## Al7As3Sb4 (R3m), neutral Sb-on-As antisite (site 2 of 3), 42-atom cell, from the pure elements
HSE06 results
remark: doubtful: it includes the strain energy of another functional's geometry
formation enthalpy: 0.6 eV

## Hf5Ga2Sb (Fmmm, no. 69), neutral missing Ga atom, 32-atom supercell, elemental reference states
N12 results
remark: doubtful: it includes the strain energy of another functional's geometry
formation enthalpy: 3.0 eV

## K2Hg2SO3Cl4 (P21/m), neutral O vacancy (2-fold site), 24-atom cell, from the pure elements
r²SCAN+D3(BJ) results
remark: doubtful: it includes the strain energy of another functional's geometry
formation enthalpy: 2.6 eV

## LuScTa2O8 (C2, no. 5), neutral Lu self-interstitial, 24-atom supercell, elemental reference states
PBEsol results
formation enthalpy: 3.0 eV

## Fe2CoPt2Ni3 (P4mm), neutral Ni-on-Fe antisite (next to 4 Co, 4 Ni and 4 Pt), 32-atom cell, from the pure elements
PBEsol results
formation enthalpy: 0.3 eV

## AuCu7Sn8 (P-3m1), neutral Sn vacancy (site 3 of 4), 48-atom cell, from the pure elements
r2SCAN results
formation enthalpy: 1.5 eV

## PdNiIn2Bi (P3m1, no. 156), neutral missing Bi atom, 30-atom supercell, elemental reference states
SevenNet-0 (machine-learned potential) results
formation enthalpy: 0.6 eV

## YGa3 (Pm-3m, no. 221), neutral missing Ga atom, 32-site supercell, μ_Y at the Y-rich limit
PBEsol results
formation enthalpy: 0.5 eV

## ScInGaN3 (Cm, no. 8), neutral Sc antisite on the Ga site (site 1 of 2), 36-atom supercell, elemental reference states
HSE06 results
remark: doubtful: it includes the strain energy of another functional's geometry
formation enthalpy: -2.8 eV

## GaAlNAs (P222_1, no. 17), neutral missing Ga atom, 32-atom supercell, elemental reference states
r²SCAN+D3(BJ)-ATM results
formation enthalpy: 1.2 eV

## InB5N4As2 (Cm), neutral B vacancy (site 1 of 5), 36-atom cell, from the pure elements
HSE06 results
remark: doubtful: it includes the strain energy of another functional's geometry
formation enthalpy: 1.3 eV

## Fe4PtPd3 (Cmmm, no. 65), neutral Pd antisite on the Fe site, 32-atom supercell, elemental reference states
r2SCAN results
formation enthalpy: 0.0 eV

## BeCdSSe (P3m1, no. 156), neutral Be antisite on the Cd site, 36-atom supercell, elemental reference states
HSE06 results
remark: doubtful: it includes the strain energy of another functional's geometry
formation enthalpy: -0.9 eV

## Sr2Zn4GeSi3 (P-4m2), neutral H interstitial, 30-atom cell, from the pure elements
BEEF-vdW results
remark: doubtful: it includes the strain energy of another functional's geometry
formation enthalpy: 0.8 eV

## Ru2Co2PtAl5 (P4mm), neutral Al vacancy (site 1 of 5), 40-atom cell, from the pure elements
r²SCAN+rVV10 results
formation enthalpy: 2.9 eV

## Si2CGe (Pm, no. 6), neutral missing Si atom (site 3 of 8), 32-atom supercell, elemental reference states
AM05 results
remark: doubtful: it includes the strain energy of another functional's geometry
formation enthalpy: 1.0 eV